{"formula": "PbGeI4", "sg": "C2/m", "xc": "r2SCAN+rVV10", "heat of formation [eV atom⁻¹]": -0.5}
{"formula": "orthorhombic Au1 Ce1 K1 Se3", "sg": "Cmcm", "xc": "r2SCAN+rVV10", "heat of formation [eV atom⁻¹]": -1.4}
{"formula": "elpasolite Rb2NaInF6", "xc": "DFT (r2SCAN)", "heat of formation [eV atom⁻¹]": -3.0}
{"formula": "MnCo3Ga4", "sg": "P4/mmm", "xc": "DFT (r2SCAN)", "heat of formation [eV atom⁻¹]": -0.2}